compound, case, theory, remark, result
"one Re atom on suspended single-layer h-BN with a 21.8° tilt GB made of 5-7 rings, N-N bonded", at its most stable site, r2SCAN+rVV10, -, height above the sheet's mid-plane -0.92 Å; Bader charge of Re 1.17 e; Hirshfeld moment of Re 0.83 μB; net spin moment 1 μB; shortest Re-N distance 1.90 Å; shortest Re-B distance 2.00 Å
one Si atom on free-standing monolayer 1H-WS2 with one S vacancy in the upper face, where it lands from below, r2SCAN+rVV10, -, height above the sheet's mid-plane -2.83 Å; Bader charge of Si 1.26 e; magnetic moment in the PAW sphere of Si 0.00 μB; shortest distance from the guest Si to the sheet's S 2.29 Å; shortest distance from the guest Si to the sheet's W 2.83 Å; largest displacement of an atom of the sheet 0.17 Å
single Nb atom on free-standing monolayer 1H-MoTe₂ with one Te of the top layer substituted by O, landing site for approach from below, r2SCAN+rVV10, this method missed its lab check, height above the sheet's mid-plane -3.74 Å
single Cd atom on free-standing monolayer 1H-MoTe₂ with one Te of the top layer substituted by O, activated state for permeation through the membrane, r2SCAN+rVV10, -, height above the sheet's mid-plane -2.53 Å; Bader charge of Cd 0.42 e; Hirshfeld moment of Cd 0.05 μB; net spin moment 0.0 μB; shortest Cd-Te distance 2.63 Å; shortest Cd-Mo distance 3.17 Å